Computed values

crystal & case & theory & remark & result \\
\hline
SiCl₂F on the Co/Si-terminated (100) surface of CoSi & - & r2SCAN+rVV10//rev-vdW-DF2 & the same calculation in rev-vdW-DF2 missed its lab check; the slab's lower magnetic state isn't used & formation energy referenced to gas-phase HF, SiH₄, HCl and H₂ -4.44 eV \\
Ru(101̄5) with adsorbed cyclo-BBB & - & RPBE//rev-vdW-DF2 & the same calculation in rev-vdW-DF2 missed its lab check & formation energy referenced to gas-phase BH₃ and H₂ -3.53 eV \\
O-precovered Rh(111) (7.9 O per nm²) with adsorbed C2 & simulation cell of 1.01 nm² in the surface plane & r2SCAN+rVV10//rev-vdW-DF2 & the same calculation in rev-vdW-DF2 missed its lab check on clean surfaces; the layer rearranges into a higher form than its reference, and a lower one may exist; the search may have missed a lower arrangement of the layer; the slab's lower magnetic state isn't used & formation energy referenced to gas-phase CH₄ and H₂ 5.53 eV; ΔΔE_ads vs. clean surface (positive = weaker binding) 1.83 eV \\
CHOH adsorbed on the Si-terminated CoSi₂(111) surface & - & optB88-vdW//rev-vdW-DF2 & the same calculation in rev-vdW-DF2 missed its lab check & energy of formation from CH₄(g), H₂O(g) and H₂(g) 1.58 eV \\